Task: estimate the ωB97X-D3(BJ) result for the transition state of the gas-phase reaction MoH2Cp2 + C6H5OH → MoH2(OC6H5)Cp + CpH (singlet path; second reactant: a molecular model of a phenolic hydroxyl; surface modeled: an oxidised carbon mask, or a resist).
Answer: bond-breaking Mo···C distance 2.17 Å, breaking-bond Mo-C MBO 1.94, bond-breaking H···O distance 1.23 Å, breaking-bond H-O MBO 0.38, length of the forming Mo–O bond 2.14 Å and Mayer bond order between the bond-forming Mo and O atoms 0.35